Relaxed structures from a DFT study of interstitial Na at the perfect screw dislocation in CdTe (F-43m)

They can include metastable forms and reference structures, such as a clean host or a free molecule. Learned potentials proposed many of the starting structures, and made any amorphous part.

The host after the guest has left (288 Cd and 288 Te atoms), relaxed in r2SCAN:
576
Lattice="24.4714 -22.6404 2.3182 23.7863 22.6404 -2.3204 0 0 18.5481" pbc="T T T"
Te 17.045 14.533 -0.995
Cd 17.008 11.726 -0.949
Cd 30.327 8.119 -0.777
Cd 33.034 11.898 -0.839
Te 27.674 7.112 -0.682
Cd 22.31 7.957 -0.698
Te 22.341 10.781 -0.7
Te 30.36 10.945 -0.703
Cd 19.719 15.548 -0.66
Cd 24.991 11.791 -0.641
Te 25 14.615 -0.485
Cd 27.647 15.606 -0.505
Te 27.608 18.431 -0.198
Cd 22.192 19.203 -0.168
Te 19.619 18.221 0.091
Te 2.238 -0.475 0.336
Cd 4.888 0.508 0.351
Cd 14.453 -3.304 0.49
Te 10.276 -0.428 0.547
Cd 45.054 0.344 0.539
Te 4.878 3.34 0.597
Te 42.409 -0.676 0.778
Cd 7.543 4.291 0.771
Te 7.573 7.13 0.809
Cd 39.76 4.235 1.008
Cd 36.192 -7.117 1.1
Te 39.742 7.073 1.104
Cd 10.262 8.029 1.061
Te 14.613 -11.768 1.232
Te 36.477 -4.256 1.22
Cd 12.994 11.76 1.181
Cd 37.037 0.595 1.278
Te 12.935 3.248 1.283
Te 37.035 3.411 1.274
Te 15.626 6.99 1.334
Cd 12.902 0.414 1.398
Cd 34.366 8.115 1.354
Te 18.337 10.753 1.384
Cd 11.935 -6.937 1.455
Cd 15.626 4.156 1.511
Cd 31.643 4.379 1.539
Te 31.68 7.198 1.531
Cd 18.307 7.93 1.486
Te 34.375 10.945 1.459
Te 34.291 -0.212 1.6
Te 23.665 7.03 1.624
Cd 26.318 8.034 1.637
Cd 21.004 11.719 1.623
Cd 29 11.86 1.627
Te 9.263 -7.909 1.653
Te 20.981 3.225 1.676
Te 29.002 3.359 1.709
Cd 23.641 4.205 1.735
Te 26.347 10.861 1.67
Te 21.009 14.529 1.703
Te 11.941 -4.103 1.759
Cd 34.13 -2.96 1.754
Te 18.328 -0.589 1.821
Te 29.015 14.688 1.795
Cd 20.981 0.398 1.914
Cd 28.971 0.54 1.885
Cd 23.639 15.536 1.853
Cd 6.465 -3.214 2.013
Te 26.347 -0.489 1.973
Te 23.624 18.361 2.146
Cd 26.252 19.361 2.152
Te 23.846 -4.301 2.419
Te 31.78 -4.236 2.407
Cd 26.48 -3.299 2.373
Cd 18.516 -3.367 2.497
Te 6.258 -0.431 2.647
Cd 0.835 0.425 2.683
Te 29.377 -7.993 2.819
Cd 23.971 -7.124 2.763
Te 15.868 -4.303 2.816
Te 46.461 -0.606 2.791
Cd 23.967 -18.464 2.918
Te 21.309 -8.087 2.864
Cd 32.069 -7.094 2.905
Cd 8.902 0.543 2.871
Te 21.302 -19.441 3.027
Te 23.996 -15.617 3.02
Cd 26.662 -14.644 3.002
Te 26.695 -11.799 2.956
Cd 21.322 -10.922 3.013
Cd 29.366 -10.843 3.016
Cd 43.73 4.121 3.047
Cd 15.942 -7.119 3.139
Te 8.907 3.368 3.099
Cd 18.653 -14.696 3.175
Te 18.648 -11.855 3.204
Te 34.762 -11.764 3.214
Cd 41.055 0.258 3.15
Te 40.467 -4.282 3.251
Te 41.055 3.152 3.269
Te 37.523 -8.041 3.434
Te 11.601 7.06 3.405
Cd 38.409 8.048 3.442
Te 14.317 10.794 3.516
Cd 13.274 -10.785 3.576
Cd 40.224 -7.033 3.619
Cd 37.918 -3.318 3.569
Te 38.277 -0.475 3.56
Cd 11.586 4.218 3.568
Cd 35.701 4.351 3.607
Cd 14.293 7.959 3.632
Te 17.039 14.533 3.616
Te 13.272 -7.947 3.73
Te 35.706 7.177 3.659
Cd 17.013 11.715 3.684
Te 14.283 -0.662 3.842
Te 19.644 6.979 3.82
Cd 33.034 11.897 3.797
Cd 32.903 0.673 3.935
Te 16.953 3.181 3.854
Te 33 3.473 3.85
Cd 22.312 7.947 3.939
Cd 30.327 8.119 3.858
Te 22.348 10.77 3.936
Te 30.36 10.945 3.933
Cd 7.894 -6.994 3.994
Cd 19.622 4.149 3.978
Cd 27.646 4.288 4.025
Te 27.674 7.114 3.954
Cd 24.996 11.78 3.996
Cd 19.688 15.533 4.01
Cd 16.931 0.338 4.095
Te 24.998 3.281 4.063
Te 25.015 14.604 4.147
Cd 27.657 15.608 4.131
Cd 10.466 -3.161 4.206
Te 30.321 -0.418 4.218
Te 7.829 -4.16 4.296
Te 22.349 -0.54 4.259
Cd 24.993 0.459 4.274
Te 27.61 18.431 4.445
Cd 22.27 19.312 4.464
Te 19.651 18.304 4.561
Te 27.823 -4.265 4.714
Cd 22.504 -3.344 4.72
Cd 30.424 -3.209 4.7
Te 19.861 -4.328 4.831
Te 2.247 -0.475 4.968
Cd 4.895 0.51 4.985
Te 25.329 -8.052 5.093
Cd 27.994 -7.09 5.117
Cd 14.452 -3.305 5.126
Cd 45.04 0.267 5.15
Te 25.325 -19.373 5.226
Cd 27.987 -18.392 5.238
Cd 19.96 -7.147 5.179
Te 10.274 -0.428 5.185
Te 4.882 3.341 5.234
Te 28.023 -15.549 5.322
Cd 22.642 -14.703 5.345
Te 22.665 -11.858 5.33
Te 30.738 -11.737 5.349
Cd 25.332 -10.893 5.269
Te 33.483 -7.937 5.269
Cd 30.694 -14.585 5.434
Te 17.293 -8.071 5.449
Cd 7.547 4.292 5.407
Te 7.574 7.131 5.446
Te 19.972 -15.668 5.482
Cd 17.305 -10.905 5.532
Cd 33.427 -10.802 5.505
Te 42.324 -0.628 5.495
Cd 41.736 -3.486 5.578
Cd 39.772 4.207 5.597
Cd 36.201 -7.117 5.742
Te 39.744 7.053 5.728
Cd 10.263 8.029 5.697
Cd 12.995 11.752 5.822
Te 14.612 -11.756 5.872
Te 36.506 -4.256 5.884
Cd 37.055 0.589 5.888
Te 12.934 3.248 5.92
Te 37.042 3.405 5.901
Cd 12.9 0.414 6.035
Te 15.624 6.991 5.97
Cd 34.364 8.117 5.994
Te 18.331 10.755 6.023
Cd 11.934 -6.94 6.091
Cd 15.625 4.157 6.147
Cd 18.305 7.931 6.123
Te 34.374 10.947 6.098
Te 34.307 -0.221 6.236
Cd 31.64 4.382 6.178
Te 31.678 7.2 6.168
Cd 21.001 11.709 6.248
Te 9.261 -7.91 6.289
Te 20.982 3.224 6.313
Te 29 3.359 6.346
Te 23.665 7.031 6.265
Cd 26.319 8.033 6.275
Te 26.348 10.86 6.313
Cd 29.001 11.859 6.264
Te 21.022 14.523 6.322
Te 11.941 -4.105 6.395
Cd 34.146 -2.971 6.4
Cd 23.642 4.205 6.374
Te 29.015 14.687 6.436
Te 18.329 -0.589 6.458
Cd 28.967 0.54 6.523
Cd 23.655 15.538 6.47
Te 26.345 -0.489 6.61
Cd 20.982 0.398 6.551
Cd 6.466 -3.213 6.652
Te 23.608 18.357 6.776
Cd 26.237 19.362 6.787
Te 31.786 -4.236 7.042
Cd 26.479 -3.299 7.01
Te 23.845 -4.301 7.056
Cd 18.516 -3.367 7.134
Te 6.255 -0.43 7.287
Cd 0.865 0.443 7.312
Cd 23.97 -7.123 7.4
Te 46.472 -0.549 7.437
Te 21.309 -8.086 7.501
Te 29.375 -7.996 7.455
Cd 32.065 -7.095 7.541
Te 15.868 -4.303 7.453
Cd 8.899 0.543 7.51
Cd 23.937 -18.484 7.551
Cd 26.654 -14.653 7.637
Te 26.692 -11.806 7.592
Cd 21.321 -10.922 7.65
Te 21.281 -19.493 7.659
Te 23.989 -15.633 7.656
Cd 29.363 -10.846 7.652
Te 8.905 3.368 7.738
Cd 43.75 4.132 7.674
Cd 18.647 -14.693 7.811
Te 18.647 -11.853 7.841
Cd 15.943 -7.119 7.777
Cd 41.067 0.403 7.837
Te 34.763 -11.764 7.851
Te 41.049 3.251 7.929
Te 11.6 7.059 8.042
Te 37.526 -8.048 8.075
Te 40.417 -4.307 8.07
Cd 38.415 8.031 8.069
Cd 13.273 -10.781 8.219
Cd 37.874 -3.208 8.22
Te 38.292 -0.408 8.211
Cd 11.585 4.217 8.206
Cd 35.71 4.344 8.238
Te 14.317 10.789 8.156
Cd 40.248 -7.121 8.25
Te 35.709 7.171 8.293
Cd 14.292 7.956 8.271
Cd 17.008 11.726 8.325
Te 17.045 14.534 8.279
Te 13.272 -7.944 8.368
Cd 33.034 11.898 8.435
Te 14.284 -0.662 8.478
Te 16.954 3.182 8.49
Te 33.004 3.474 8.484
Te 19.645 6.981 8.455
Cd 30.327 8.119 8.497
Cd 7.894 -6.995 8.632
Cd 32.905 0.674 8.561
Cd 19.622 4.151 8.614
Te 27.674 7.112 8.592
Cd 22.31 7.958 8.575
Te 22.34 10.782 8.573
Te 30.36 10.945 8.571
Cd 24.99 11.79 8.632
Cd 19.719 15.548 8.614
Cd 16.932 0.339 8.731
Te 24.998 3.279 8.7
Cd 27.645 4.287 8.663
Cd 10.468 -3.161 8.843
Te 25 14.615 8.789
Cd 27.648 15.607 8.769
Te 7.831 -4.161 8.933
Te 22.349 -0.541 8.897
Te 30.323 -0.418 8.852
Cd 24.992 0.457 8.913
Te 27.607 18.432 9.076
Cd 22.193 19.203 9.108
Te 27.824 -4.264 9.35
Cd 30.426 -3.209 9.334
Cd 42.83 -3.528 9.408
Cd 22.503 -3.345 9.358
Te 19.621 18.22 9.366
Te 19.86 -4.329 9.468
Te 2.238 -0.475 9.61
Cd 4.888 0.508 9.625
Te 25.331 -8.05 9.73
Cd 19.959 -7.149 9.816
Cd 27.997 -7.089 9.754
Cd 14.453 -3.304 9.764
Te 10.276 -0.428 9.821
Cd 45.056 0.346 9.813
Te 25.329 -19.359 9.857
Cd 27.992 -18.385 9.873
Cd 25.335 -10.891 9.905
Te 33.478 -7.941 9.904
Te 4.877 3.34 9.871
Te 28.023 -15.544 9.959
Cd 22.648 -14.697 9.979
Te 22.668 -11.853 9.966
Te 30.736 -11.737 9.985
Cd 7.543 4.291 10.045
Te 19.978 -15.656 10.114
Cd 30.696 -14.584 10.07
Cd 33.426 -10.804 10.142
Te 17.292 -8.073 10.087
Te 42.41 -0.674 10.052
Te 7.573 7.13 10.083
Cd 17.303 -10.907 10.171
Cd 39.76 4.235 10.282
Cd 10.262 8.029 10.335
Cd 36.192 -7.117 10.375
Te 39.742 7.073 10.378
Te 14.613 -11.768 10.506
Te 36.479 -4.256 10.494
Te 37.035 3.412 10.548
Cd 12.993 11.761 10.455
Cd 37.037 0.596 10.554
Te 12.935 3.248 10.557
Te 15.626 6.99 10.608
Cd 34.366 8.115 10.628
Cd 11.935 -6.937 10.729
Cd 12.902 0.414 10.672
Te 18.336 10.753 10.657
Te 34.375 10.945 10.733
Cd 15.626 4.157 10.785
Cd 31.643 4.379 10.813
Te 31.68 7.198 10.805
Cd 18.307 7.93 10.76
Te 9.263 -7.909 10.927
Te 34.292 -0.212 10.874
Te 23.664 7.031 10.897
Cd 26.318 8.034 10.911
Te 26.347 10.861 10.944
Cd 21.003 11.719 10.897
Cd 29 11.86 10.901
Te 11.941 -4.103 11.033
Cd 34.133 -2.96 11.028
Te 20.981 3.225 10.95
Te 29.002 3.359 10.982
Cd 23.641 4.205 11.009
Te 21.009 14.528 10.977
Te 18.328 -0.589 11.095
Te 29.015 14.688 11.069
Cd 23.64 15.536 11.127
Te 26.347 -0.489 11.247
Cd 20.981 0.399 11.188
Cd 28.971 0.54 11.159
Cd 6.464 -3.214 11.287
Te 23.624 18.361 11.421
Cd 26.252 19.361 11.427
Cd 26.481 -3.298 11.647
Te 23.846 -4.301 11.693
Te 31.782 -4.236 11.681
Cd 18.516 -3.367 11.771
Te 6.257 -0.431 11.921
Cd 23.971 -7.124 12.037
Cd 0.836 0.425 11.957
Te 21.309 -8.087 12.138
Te 29.377 -7.993 12.093
Te 15.868 -4.303 12.09
Te 46.462 -0.606 12.065
Cd 8.902 0.543 12.146
Cd 23.967 -18.463 12.192
Te 26.695 -11.799 12.23
Cd 32.069 -7.093 12.179
Te 21.302 -19.44 12.301
Te 23.996 -15.616 12.294
Cd 26.663 -14.644 12.276
Cd 21.322 -10.922 12.287
Cd 29.366 -10.843 12.29
Cd 43.731 4.121 12.321
Cd 18.653 -14.695 12.449
Cd 15.942 -7.119 12.413
Cd 41.057 0.258 12.426
Te 8.907 3.368 12.373
Te 18.649 -11.855 12.478
Te 34.762 -11.764 12.488
Te 40.468 -4.282 12.53
Te 41.056 3.153 12.543
Te 37.524 -8.041 12.708
Te 11.601 7.06 12.679
Cd 38.409 8.048 12.716
Cd 37.919 -3.317 12.844
Te 38.278 -0.474 12.834
Cd 11.586 4.218 12.842
Te 14.317 10.794 12.79
Cd 13.274 -10.785 12.85
Cd 40.224 -7.033 12.894
Cd 35.701 4.352 12.881
Te 35.706 7.177 12.933
Cd 14.293 7.96 12.906
Te 17.04 14.532 12.89
Te 13.272 -7.947 13.004
Cd 17.013 11.714 12.958
Te 14.283 -0.662 13.116
Te 16.953 3.18 13.128
Te 33 3.474 13.124
Te 19.644 6.979 13.094
Cd 30.327 8.119 13.132
Cd 33.034 11.897 13.071
Cd 32.903 0.673 13.21
Te 27.674 7.114 13.228
Cd 22.312 7.946 13.212
Te 22.348 10.769 13.209
Te 30.359 10.945 13.207
Cd 7.894 -6.994 13.268
Te 24.998 3.282 13.337
Cd 19.622 4.149 13.252
Cd 27.646 4.288 13.299
Cd 24.996 11.78 13.27
Cd 19.688 15.53 13.286
Cd 16.931 0.338 13.369
Te 25.015 14.604 13.421
Cd 27.658 15.608 13.405
Cd 10.466 -3.161 13.48
Te 22.349 -0.54 13.533
Te 30.321 -0.418 13.492
Cd 24.992 0.459 13.548
Te 7.828 -4.16 13.569
Te 27.611 18.431 13.719
Cd 22.271 19.31 13.74
Te 19.654 18.3 13.841
Te 27.823 -4.265 13.987
Cd 22.504 -3.344 13.994
Cd 30.424 -3.209 13.973
Te 19.861 -4.328 14.104
Te 2.246 -0.475 14.242
Cd 4.895 0.51 14.26
Te 25.329 -8.052 14.367
Cd 27.994 -7.089 14.39
Cd 14.451 -3.305 14.401
Cd 45.042 0.268 14.423
Te 25.325 -19.373 14.5
Cd 27.987 -18.392 14.513
Cd 25.332 -10.893 14.543
Te 33.483 -7.937 14.543
Cd 19.96 -7.147 14.453
Te 10.274 -0.428 14.459
Te 4.882 3.341 14.508
Te 28.023 -15.548 14.597
Cd 22.642 -14.703 14.619
Te 22.665 -11.858 14.604
Te 30.737 -11.737 14.623
Cd 30.695 -14.585 14.708
Te 17.293 -8.071 14.724
Cd 7.547 4.292 14.681
Te 7.574 7.131 14.72
Te 19.972 -15.667 14.756
Cd 17.305 -10.904 14.806
Cd 33.426 -10.802 14.779
Te 42.327 -0.628 14.77
Cd 41.744 -3.488 14.856
Cd 39.772 4.207 14.871
Cd 36.2 -7.117 15.016
Te 39.743 7.053 15.002
Cd 10.263 8.029 14.971
Te 14.612 -11.756 15.146
Cd 12.995 11.752 15.096
Te 36.503 -4.255 15.157
Cd 37.055 0.589 15.163
Te 12.934 3.248 15.194
Te 37.042 3.406 15.175
Te 15.624 6.991 15.244
Cd 12.9 0.414 15.309
Cd 34.364 8.118 15.268
Te 18.332 10.754 15.298
Cd 11.934 -6.94 15.365
Cd 15.625 4.157 15.422
Te 31.678 7.2 15.442
Cd 18.305 7.931 15.397
Te 34.374 10.947 15.372
Te 34.307 -0.22 15.51
Cd 31.64 4.383 15.452
Te 23.665 7.03 15.539
Cd 26.319 8.033 15.549
Cd 21.002 11.706 15.523
Cd 29.001 11.859 15.538
Te 9.261 -7.91 15.563
Te 20.982 3.224 15.587
Te 29 3.359 15.62
Cd 23.642 4.205 15.648
Te 26.348 10.86 15.587
Te 21.023 14.521 15.597
Te 11.94 -4.105 15.669
Cd 34.143 -2.97 15.674
Te 18.329 -0.589 15.732
Te 29.015 14.687 15.71
Cd 23.655 15.538 15.744
Cd 20.982 0.398 15.825
Cd 28.967 0.541 15.797
Cd 6.467 -3.212 15.926
Te 26.344 -0.489 15.884
Te 23.611 18.357 16.051
Cd 26.24 19.362 16.062
Te 23.845 -4.301 16.33
Te 31.784 -4.236 16.316
Cd 26.479 -3.299 16.284
Cd 18.516 -3.367 16.408
Te 6.255 -0.43 16.561
Cd 0.865 0.442 16.586
Te 29.374 -7.996 16.729
Cd 23.97 -7.123 16.674
Te 15.868 -4.303 16.727
Te 46.472 -0.55 16.711
Cd 23.938 -18.484 16.825
Te 21.309 -8.086 16.775
Cd 32.065 -7.095 16.815
Cd 8.899 0.543 16.784
Te 21.281 -19.492 16.933
Te 23.989 -15.632 16.929
Cd 26.655 -14.653 16.911
Te 26.692 -11.805 16.866
Cd 21.321 -10.922 16.924
Cd 29.363 -10.846 16.926
Cd 43.75 4.132 16.948
Te 8.905 3.368 17.012
Cd 18.647 -14.693 17.085
Te 18.647 -11.853 17.115
Te 34.763 -11.764 17.125
Cd 15.943 -7.119 17.051
Cd 41.068 0.404 17.11
Te 41.048 3.251 17.203
Te 37.526 -8.048 17.349
Te 40.413 -4.309 17.343
Te 11.6 7.059 17.316
Cd 38.415 8.031 17.343
Te 14.317 10.789 17.43
Cd 13.273 -10.781 17.493
Cd 40.248 -7.122 17.524
Cd 37.871 -3.209 17.492
Te 38.292 -0.409 17.485
Cd 11.585 4.217 17.48
Cd 35.71 4.344 17.513
Cd 14.292 7.956 17.545
Te 13.271 -7.944 17.642
Te 35.709 7.171 17.567
Te 19.645 6.981 17.73
Te 14.284 -0.662 17.752
Cd 32.904 0.674 17.834
Te 16.954 3.182 17.764
Te 33.004 3.474 17.758
Cd 7.894 -6.995 17.906
Cd 19.622 4.151 17.888
Cd 27.645 4.287 17.938
Cd 16.932 0.339 18.005
Te 24.998 3.279 17.975
Cd 10.469 -3.161 18.117
Te 30.322 -0.418 18.126
Te 7.831 -4.161 18.207
Te 22.349 -0.541 18.171
Cd 24.992 0.457 18.187
Te 27.823 -4.264 18.624
Cd 22.503 -3.345 18.632
Cd 30.425 -3.209 18.608
Te 19.86 -4.329 18.742
Cd 42.822 -3.531 18.682
Te 25.331 -8.051 19.004
Cd 27.996 -7.089 19.028
Te 25.329 -19.36 19.131
Cd 27.992 -18.385 19.147
Cd 19.959 -7.149 19.09
Te 28.023 -15.544 19.233
Te 22.668 -11.853 19.24
Cd 25.335 -10.891 19.179
Te 33.478 -7.941 19.178
Cd 22.648 -14.697 19.253
Cd 30.696 -14.584 19.344
Te 30.736 -11.737 19.259
Te 19.978 -15.656 19.389
Cd 17.303 -10.907 19.445
Cd 33.426 -10.805 19.416
Te 17.292 -8.073 19.361
